First-principles data

Task: estimate the PBEsol+D3(BJ) result for Au2ZnGa3 in #115 (remark: doubtful: it includes the strain energy of another functional's geometry).
Answer: total-energy difference E − E(ordered Pn-3m) 0.879 meV atom⁻¹

Q: What does LAK give for Au2Sn3Pb in #132 (remark: doubtful: it includes the strain energy of another functional's geometry)?
A: The total-energy difference E − E(ordered Pn-3m) is -11.68 meV atom⁻¹.